Formula  Symmetry  System  Method  Remark  Result
LaNi₄Zn₂  I4/mmm, tetragonal  -  PBEsol  -  N(E) within ~0.4 eV of E_F 0.877 states/eV per atom
Y₃AlO  Pm3̄m, cubic  -  vdW-DF3-opt2  -  N(E) within ~0.4 eV of E_F 0.578 states/eV per atom
Ti₁₅Te₁₀Br₂  Cm, monoclinic  closely spaced dopants  r2SCAN+SOC  -  N(E) within ~0.4 eV of E_F 0.757 states/eV per atom
TiVNi₂Si₄  I4/mmm, tetragonal  -  AM05  -  N(E) within ~0.4 eV of E_F 0.646 states/eV per atom
MnFePt₂Ni₇  Cm, monoclinic  -  r2SCAN  -  N(E) within ~0.4 eV of E_F 0.845 states/eV per atom; spin polarization P close to the Fermi level -62.48 %; maximum site-projected spin moment 3.669 μ_B; enthalpy of mixing ΔH_mix from the C2/m end members Mn₂Pt₂Ni₇ and Fe₂Pt₂Ni₇ 2.361 meV atom⁻¹
NbW₂MoTe₈  P3m1, trigonal  neutral Nb(Te) (site 4 of 8), cell size N_atoms = 36  LDA  -  N(E) within ~0.4 eV of E_F 0.343 states/eV per atom
PdZn₇  Fm3̄m, cubic  Co(Pd), 1 of 4 replaced  r2SCAN  doubtful  N(E) within ~0.4 eV of E_F 0.233 states/eV per atom
SrPt₃Si₂  P6₃/mmc, hexagonal  -  HSE06  doubtful  N(E) within ~0.4 eV of E_F 0.368 states/eV per atom
C15b MgPrNi₄  -  neutral Mg(Ni), cell size N_atoms = 24  PBEsol  -  N(E) within ~0.4 eV of E_F 1.657 states/eV per atom; spin polarization P close to the Fermi level 66.69 %; cell spin magnetic moment 5.897 μ_B; maximum site-projected spin moment 1.679 μ_B
YNiSi  I41md  -  HSE06  -  N(E) within ~0.4 eV of E_F 0.501 states/eV per atom
Y₂O₂Cl₅  Cmmm, orthorhombic  -  PBEsol+U  -  N(E) within ~0.4 eV of E_F 1.353 states/eV per atom
Sc₃Pd₄Ag  R3̄m, rhombohedral  Cu(Pd) (next to 3 Ag, 6 Pd and 5 Sc), 1 of 16 replaced  r2SCAN+rVV10  -  N(E) within ~0.4 eV of E_F 0.556 states/eV per atom
Pt₆AgAu₃Cu₄  P1, triclinic  -  r2SCAN  -  N(E) within ~0.4 eV of E_F 0.585 states/eV per atom; enthalpy of mixing ΔH_mix from the C2/m end members Pt₃Ag₂Cu₂ and Pt₃Au₂Cu₂ -2.500 meV atom⁻¹
YGaAl₂  P4/mmm, tetragonal  neutral Yᵢ, cell size N_atoms = 32  r2SCAN  -  N(E) within ~0.4 eV of E_F 0.395 states/eV per atom
Pt₉Zn₂Sn  P4/mmm, tetragonal  Au(Pt) (site 1 of 4), 1 of 18 replaced  HSE06  -  N(E) within ~0.4 eV of E_F 0.493 states/eV per atom
TaSnPtS₆  -  neutral V(S) (next to 1 Ta) in a sheet, cell size N_atoms = 27  HSE06  -  N(E) within ~0.4 eV of E_F 0.213 states/eV per atom
Ga₂Al  P4/mmm, tetragonal  neutral V(Ga), cell size N_atoms = 54  r2SCAN  -  N(E) within ~0.4 eV of E_F 0.371 states/eV per atom
MgRh₄Al₃  P4/mmm, tetragonal  neutral Rh(Al) (site 2 of 3), cell size N_atoms = 32  PBEsol  -  N(E) within ~0.4 eV of E_F 0.360 states/eV per atom
SrNiAs₂  C2/c, monoclinic  P(As) (4-fold site), 1 of 16 replaced  PBEsol  -  N(E) within ~0.4 eV of E_F 0.396 states/eV per atom
Y8Ge5S  I-4  -  HSEsol  -  N(E) within ~0.4 eV of E_F 0.590 states/eV per atom
Cu₂MnGeS₄  I4̄2m, tetragonal  Hg(Cu), 1 of 8 replaced  PBEsol  -  N(E) within ~0.4 eV of E_F 0.160 states/eV per atom; spin polarization P close to the Fermi level -55.47 %; cell spin magnetic moment 19 μ_B; maximum site-projected spin moment 3.901 μ_B
Pd₁₅AuSn₄  P4/mmm, tetragonal  neutral V(Pd) (site 1 of 6), cell size N_atoms = 40  r2SCAN+SOC  -  N(E) within ~0.4 eV of E_F 0.514 states/eV per atom
Y₂PdAu₃Ga₄  P4̄m2, tetragonal  neutral Pdᵢ, cell size N_atoms = 30  PBEsol  -  N(E) within ~0.4 eV of E_F 0.457 states/eV per atom
Pd₃PtZn₂  P4/mmm, tetragonal  -  r2SCAN+SOC  -  N(E) within ~0.4 eV of E_F 0.526 states/eV per atom